| Crystal | Space group | Functional | VB1–VB2 splitting [eV] |
|---|---|---|---|
| Li3AuS2 | Ibam | r2SCAN | 0.32 |
| C30H16N4 | P-1 | r2SCAN+rVV10 | 0.50 |
| W3Te2Se4 | P-6m2 | r2SCAN+rVV10 | 0.62 |
| C9H4N3OSTl | P21/c | r2SCAN+rVV10 | 0.00 |